PBE+D3 gives MgHg2PbS4 (P3m1) a hole effective mass (harmonic mean over directions) of 0.321 m₀.
DFT (PBE) predicts that ScLuAl₂O₆ (P-3m1, trigonal) (remark: doubtful: it includes the strain energy of another functional's geometry) has a heat of formation of -3.27 eV atom⁻¹.
DFT-LDA predicts that NbPtS₂Se₂ (P2/m, monoclinic) has a mean atomic volume of 19.9 Å^3/atom.
HSE06 hybrid DFT predicts that Al2NP (P3m1) has a theoretical bandgap of 0.53 eV.